## orthorhombic K₂GeAs₂ (Ibam, orthorhombic)
PET-OMAD-S (machine-learned potential) results
remark: without LO-TO splitting
ω_max(Γ): 264 cm-1